Computed values

- bixbyite In2O3 in Ia-3, Ir on In's site, in its lowest form at each charge: r²SCAN (remark: not checked against measurements) relaxation volume ΔV_rel of the 0 charge state -5.2 Å^3, slope of the defect formation energy versus biaxial strain in the (001) plane (tensile positive) for charge state 0 55 meV/%, strain derivative of the defect formation energy for uniaxial stress along [110] (tensile strain positive), charge state 0, minimum over defect orientations 5 meV/%, strain derivative of the defect formation energy for uniaxial stress along [110] (tensile strain positive), charge state 0, maximum over defect orientations 32 meV/%
- anatase TiO2 supercell of 8 formula units with 1 Ti replaced by Er and 1 H added interstitially, lowest arrangement found, stress-free, space group P1: GGA-PBEsol (remark: not checked against measurements) frequency of the lowest optical mode at Γ in the 25-atom cell without LO-TO splitting 47 cm^-1, maximum optical phonon frequency at Γ (25-atom cell, LO–TO splitting neglected) 3405 cm^-1
- amorphous InGaZnO4 of low density (4.75 g/cm³), O atom (neighbours Zn at 1.92 Å (which has 3 O), Zn at 2.02 Å (4 O), Zn at 2.11 Å (4 O), In at 2.12 Å (5 O); 3.0 Å from the defect) at an O vacancy holding one H (charge +1; as H on metal; the missing O was bonded to 1 Ga and 2 Zn; nearest metals Ga at 1.8 Å, Zn at 2.1 Å, Zn at 2.8 Å, In at 3.1 Å and Ga at 3.7 Å): LAK ΔSCF on r2SCAN geometries (remark: not checked against measurements; a learned potential made the glass; without the cell's charged background, about 0.2 eV higher per unit of positive charge) XPS chemical shift ΔEb of the O 1s level relative to its mean in the defect-free film 0.25 eV
- amorphous SiO2 film surface with an areal OH density of 4.1/nm², reaction O-[C4H12NSi]* + Mo(NtBu)2(NMe2)2 → O-Mo(NtBu)2(NMe2)* + [C4H12NSi]NMe2 (Mo(NtBu)2(NMe2)2 = bis(tert-butylimido)bis(dimethylamido)molybdenum) at a full inhibitor layer of bis(dimethylamino)dimethylsilane (bound by SiMe2(NMe2)2 + H* → SiC4H12N* + C2H7N; 2.1 per nm²), less one molecule per cell,, 1.45 nm² cell, gas at 10 Pa: transition-state theory on HSE06-D3(BJ)//r2SCAN+rVV10 (remark: not checked against measurements; one patch of a glass that a learned potential made; the reference layer relaxed to a lower form; the slab has a lower form; with estimated vibrations) log10[k(250 °C)/s⁻¹] for the adsorbed precursor state reacting -9.4
- gas-phase reaction Al(N(CH3)2)(C2H5)2 → AlH(N(CH3)2)(C2H5) + C2H4: r2SCAN+rVV10//PBE0-D3(BJ) (remark: the same calculation in ωB97M-V missed its lab check on main-group barriers) enthalpy barrier at 298 K for one step 141.4 kJ mol⁻¹
- Σ5 (790)/(11 -3 0)[001] asymmetric tilt grain boundary in bcc W: RPBE (remark: not checked against measurements) interfacial work of separation 4.36 J/m²
- amorphous Al2O3 film surface with an areal OH density of 7.2/nm², reaction O-H* + B2H6 → O-B2H5* + H2, 1.11 nm² cell, gas at 10 Pa: transition-state theory on optB88-vdW//r2SCAN+rVV10 (remark: r2SCAN+rVV10 missed its lab check on sticking probabilities; a higher saddle may lie on the way; includes a surface proton's move; one patch of a glass that a learned potential made; other bonds change too; the slab has a lower form) log10 of the site-normalized net reaction rate in s⁻¹ at 150 °C, with competing channels neglected -0.5, log10 of the site-normalized net reaction rate in s⁻¹ at 250 °C, with competing channels neglected -0.3, log10 of the site-normalized net reaction rate in s⁻¹ at 350 °C, with competing channels neglected 0.0, log10 of the site-normalized net reaction rate in s⁻¹ at 450 °C, with competing channels neglected 0.2
- native cobalt oxide, modelled as wurtzite CoO(0001) with 5.7 bridging OH/nm², tetrakis(ethylmethylamido)hafnium adsorbed, 1.40 nm² cell: r2SCAN+rVV10 (remark: includes a rearrangement of the surface) d(Hf_ads–O_surf), shortest 2.23 Å, d(N_ads–Co_surf), shortest 2.09 Å, percentage elongation of the most stretched Hf-N bond of the adsorbate 11 %, q_Bader of the adsorbed molecule 0.11 e
- In-Ga-Zn oxide (amorphous, 3:1:2 metal atomic ratio), O atom (bonded to 3 In and 1 Zn at 2.14 to 2.21 Å), defect-free, quenched sample 1: HSE06 on r2SCAN geometries (remark: such values missed their lab check; a learned potential made the glass) electric quadrupole coupling constant C_Q of the O-17 nucleus 3.69 MHz
- SiO2/Si(110), Si atom (bonded to 3 Si at 2.35 to 2.42 Å; 2.1 Å from the defect's centre; 4.9 Å into the Si from the interface) at a Si vacancy (charge -2; 4.8 Å into the Si from the interface) in a stack: r2SCAN ΔSCF on HSE06 geometries (remark: atoms' shifts narrowly missed their lab check; one small model of the interface; the frozen core made Si's shifts 12% too large in test molecules) Si 2p core-level shift relative to the same atom in the defect-free structure -1.09 eV
- In-Ga-Zn oxide (amorphous, 5:1:6 metal atomic ratio), O atom (neighbours Zn at 1.96 Å (which has 4 O), Zn at 2.06 Å (5 O), Zn at 2.10 Å (5 O), In at 2.15 Å (6 O)), defect-free, quenched sample 1, 1 eV broadening, energy scale calibrated to ZnO's measured peak: LAK with a full core hole on r2SCAN geometries (remark: not checked against measurements; a learned potential made the glass) maximum cross-section σ_max of the 1st of 2 O K-edge absorption peaks 0.87 Mb, cross section at the 2nd of 2 maxima in the O K-edge NEXAFS 0.82 Mb
- perovskite-phase SrTiO3 with Ba occupying 1 of the Sr sites in 4 formula units, (001) film at 0% biaxial strain, space group Pm: DD-PBE0 on r2SCAN+rVV10 geometries (remark: not checked against measurements; for one orientation of the dopants) theoretical band-gap energy 3.5 eV